We ran r²SCAN with spin–orbit coupling on positive charge carriers (holes) in Ga₄SnS₇ in No. 7 and found that its Seebeck coefficient at 900 K and a carrier concentration of 1e+18 cm⁻³ is 723 μV K⁻¹, its Seebeck coefficient at 900 K and a carrier concentration of 1e+19 cm⁻³ is 525 μV K⁻¹, its Seebeck coefficient at 900 K and a carrier concentration of 1e+20 cm⁻³ is 327 μV K⁻¹ and its Seebeck coefficient at 900 K and a carrier concentration of 1e+21 cm⁻³ is 134 μV K⁻¹.
We ran r²SCAN with spin–orbit coupling on positive charge carriers (holes) in Ga₄TiO₈ in No. 12 (remark: The holes are so heavy that they may hop rather than move in bands, which the calculation assumes) and found that its Seebeck coefficient at 900 K and a carrier concentration of 1e+18 cm⁻³ is 856 μV K⁻¹, its Seebeck coefficient at 900 K and a carrier concentration of 1e+19 cm⁻³ is 658 μV K⁻¹, its Seebeck coefficient at 900 K and a carrier concentration of 1e+20 cm⁻³ is 460 μV K⁻¹ and its Seebeck coefficient at 900 K and a carrier concentration of 1e+21 cm⁻³ is 266 μV K⁻¹.
When electrons in ZnGaAlTe3Se in P1 is calculated with r²SCAN with spin–orbit coupling, the Seebeck coefficient at 900 K and a carrier concentration of 1e+18 cm⁻³ is -582 μV K⁻¹, the Seebeck coefficient at 900 K and a carrier concentration of 1e+19 cm⁻³ is -387 μV K⁻¹, the Seebeck coefficient at 900 K and a carrier concentration of 1e+20 cm⁻³ is -213 μV K⁻¹ and the Seebeck coefficient at 900 K and a carrier concentration of 1e+21 cm⁻³ is -104 μV K⁻¹.
When positive charge carriers (holes) in Mg₂Al₂Te₂Se₃ in No. 164 is calculated with r²SCAN with spin–orbit coupling, the Seebeck coefficient at 900 K and a carrier concentration of 1e+18 cm⁻³ is 702 μV K⁻¹, the Seebeck coefficient at 900 K and a carrier concentration of 1e+19 cm⁻³ is 505 μV K⁻¹, the Seebeck coefficient at 900 K and a carrier concentration of 1e+20 cm⁻³ is 314 μV K⁻¹ and the Seebeck coefficient at 900 K and a carrier concentration of 1e+21 cm⁻³ is 147 μV K⁻¹.